DFT results

1. monoclinic H2FeSO5 in C2/c, substitutional F on the O site (FO) (4-fold site), on 1 of 20 sublattice sites: LDA net spin moment of the cell 15 μB, largest spin moment on one atom 3.413 μB
2. trigonal MgCd2Zn3O6 in P3m1, substitutional Ag on the Cd site (AgCd) (site 2 of 2), on 1 of 6 sublattice sites: PW91 (remark: doubtful: the moment doesn't fit the electron count, so bands are partly filled on this k-mesh) net spin moment of the cell 0.827 μB, largest spin moment on one atom 0.238 μB
3. ordered BiSbSe0.5Te2.5, neutral Te-on-Bi antisite defect (TeBi) in a sheet, 20-atom supercell: PBEsol (remark: doubtful) net spin moment of the cell 0.097 μB, largest spin moment on one atom 0.022 μB
4. orthorhombic Cs2CrS2 in Ibam, substitutional Br on the S site (BrS), x_Br = 25%: PBE net spin moment of the cell 9 μB, largest spin moment on one atom 3.490 μB
5. InGa3Se4 in P3m1, P substituting for Se (site 4 of 4), 1 in 16: r2SCAN+D3(BJ) (remark: doubtful: the moment doesn't fit the electron count, so bands are partly filled on this k-mesh) net spin moment of the cell 0.556 μB, largest spin moment on one atom 0.071 μB
6. orthorhombic ordered Ga0.5Al0.5N in C222, substitutional Hg on the Al site (HgAl), -1.5% equibiaxial strain in (110) ∥ cubic {100}, replacing 1 in every 8: PBEsol (remark: doubtful: the moment doesn't fit the electron count, so bands are partly filled on this k-mesh) net spin moment of the cell 0.728 μB, largest spin moment on one atom 0.082 μB
7. rhombohedral LiNO3 in R-3c, neutral N self-interstitial (N_i), 30-atom supercell: PBE+D3(BJ) net spin moment of the cell 1 μB, largest spin moment on one atom 0.317 μB
8. cubic EuB6 in Pm-3m, neutral B vacancy (VB), 28-atom supercell: PBEsol net spin moment of the cell 26.51 μB, largest spin moment on one atom 6.596 μB
9. orthorhombic ordered Cd0.5Zn0.5O in Pmm2, neutral Cd vacancy (VCd), (100) biaxial strain ε = +1% (indexed on the ordered crystal's axes), 32 atoms per cell: LDA net spin moment of the cell 1.915 μB, largest spin moment on one atom 0.300 μB
10. orthorhombic InAl2P3 in Pmm2, neutral P vacancy (VP) (site 4 of 4), 24-atom supercell: PBE (remark: doubtful) net spin moment of the cell 0.164 μB, largest spin moment on one atom 0.009 μB
11. ordered Al0.5Ga0.5Te, substitutional Pb on the Ga site (PbGa) in a sheet, x_Pb = 20%: LDA (remark: doubtful) net spin moment of the cell 0.473 μB, largest spin moment on one atom 0.073 μB
12. tetragonal ordered Hf0.25Zr0.5Ti0.25O2 in I-4, substitutional vanadium on the Ti site, on 1 of 4 sublattice sites: r2SCAN net spin moment of the cell 0.999 μB, largest spin moment on one atom 0.952 μB
13. cubic CsKTeCl6 in F-43m, neutral Cs vacancy (VCs), 36-atom supercell: LDA (remark: doubtful) net spin moment of the cell 0.976 μB
14. triclinic ordered Ga0.4Al0.6As0.6Sb0.4 in P1, neutral Al-on-Sb antisite defect (AlSb) (next to 3 Al and 1 Ga), 30-atom supercell: r2SCAN0 (remark: doubtful) net spin moment of the cell 0.000 μB
15. AlBN2 in Pm, neutral N interstitial, 32-atom cell: LDA net spin moment of the cell 1 μB, largest spin moment on one atom 0.174 μB
16. K4NaCl5 in R-3m, Te substituting for Cl (site 2 of 3), 1 in 15: PBE net spin moment of the cell 1 μB, largest spin moment on one atom 0.432 μB